Simulation summary

Task: estimate the HSE06 result for a (001) slab of BaCuSi [P2_13] (film 9.8 angstroms in thickness).
Answer: work function 2.88 eV

Q: What does r2SCAN give for a (001) slab of LaYGe3 [Cmcm] (film 4.0 angstroms in thickness)?
A: The work function is 3.90 eV.

Task: estimate the r2SCAN result for the (11-20) surface of Zr4InSiC2 [P-6m2] (8.3 Å film).
Answer: work function 2.90 eV

Task: estimate the LDA result for the (010) surface of Ca2PF [Pmmn] (6.4 Å film).
Answer: work function 2.10 eV